{"formula": "Pb3SeTe2(10-10)", "sg": "P-3m1, trigonal", "case": "7.8-Å-thick slab", "xc": "MACE-MPA-0 (machine-learned potential)", "surface formation energy [J/m²]": 0.28}
{"formula": "Pt2GeSi", "sg": "Pmn21", "case": "(100) surface, 5.4 Å film", "xc": "PET-OMAD-S (machine-learned potential)", "surface formation energy [J/m²]": 1.51}
{"formula": "Al2CoRh(110)", "sg": "P4/mmm, tetragonal", "case": "4.2-Å-thick slab", "xc": "GGA-PBEsol", "remark": "doubtful: it includes the strain energy of another functional's geometry", "surface formation energy [J/m²]": 2.43}
{"formula": "zinc(II) oxide(10-10)", "case": "8.4-Å-thick slab", "xc": "PBE+D4", "remark": "doubtful: it includes the strain energy of another functional's geometry", "surface formation energy [J/m²]": 1.19}
{"formula": "CdMn2Si(110)", "sg": "P4/mmm, tetragonal", "case": "7.7-Å-thick slab", "xc": "PET-OMat-S (machine-learned potential)", "surface formation energy [J/m²]": 1.07}
{"formula": "NNbTa(100)", "sg": "P4/nmm, tetragonal", "case": "7.8-Å-thick slab", "xc": "PBE+rVV10L", "remark": "doubtful: it includes the strain energy of another functional's geometry", "surface formation energy [J/m²]": 2.69}
{"formula": "NbSe8Ta(110)", "sg": "P422, tetragonal", "case": "8.3-Å-thick slab", "xc": "GGA-PBEsol", "surface formation energy [J/m²]": 0.17}
{"formula": "Ge3Pd2Pt4(010)", "sg": "Amm2, orthorhombic", "case": "5.8-Å-thick slab", "xc": "GGA-PBE", "remark": "doubtful: it includes the strain energy of another functional's geometry", "surface formation energy [J/m²]": 1.19}
{"formula": "elemental silver(001)", "case": "8.1-Å-thick slab", "xc": "DFT-LDA", "remark": "doubtful: it includes the strain energy of another functional's geometry", "surface formation energy [J/m²]": 1.30, "lab value": "Ag (Fm-3m): mean surface energy 1.13 J/m² (solid-vapor)"}
{"formula": "Ge2Si2TiW(110)", "sg": "F222, orthorhombic", "case": "8.2-Å-thick slab", "xc": "r2SCAN+D3(BJ)-ATM", "surface formation energy [J/m²]": 2.20}
{"formula": "C2HfZr(10-10)", "sg": "R-3m, rhombohedral", "case": "3.8-Å-thick slab", "xc": "GGA-PBEsol", "surface formation energy [J/m²]": 3.02}
{"formula": "Ge2NiPd(100)", "sg": "Pmn2_1, orthorhombic", "case": "7.0-Å-thick slab", "xc": "GGA-PBE", "remark": "doubtful: it includes the strain energy of another functional's geometry", "surface formation energy [J/m²]": 1.22}